Calculations on the bcc W Σ3 (112)[1-10] coherent twin boundary with Ti at the boundary (boundary loaded with 1.36 solute atoms per nm²) with DFT-r2SCAN (remark: this method missed its lab check; the solute's site lies off the boundary plane) yield a segregation energy at the most favorable segregation site, referenced to the lowest-energy bulk W site (negative means segregation is favorable) of 0.15 eV.